{"formula": "tetragonal Al₃Hf", "sg": "I4/mmm", "case": "stoichiometric, D0_22 structure", "xc": "r2SCAN + transition-state theory with r2SCAN vibrations", "remark": "this method missed its lab check on diffusion in compounds; a lower path may exist", "activation energy for net-transport (non-tracer) diffusion of Hf in the basal plane at 300 °C [eV]": 3.33, "log10 D of Hf (D in cm²/s, net transport, not tracer) at 100 °C, perpendicular to the c axis": -48.0, "log10 D of Hf (D in cm²/s, net transport, not tracer) at 300 °C, perpendicular to the c axis": -32.3, "log10 D of Hf (D in cm²/s, net transport, not tracer) at 400 °C, perpendicular to the c axis": -27.9, "D_0 of Hf for net transport (not tracer), ⟂ c [cm²/s]": 0.001, "ΔV* for Hf diffusion ⊥ c (net transport, not tracer) [atomic volumes]": 0.39}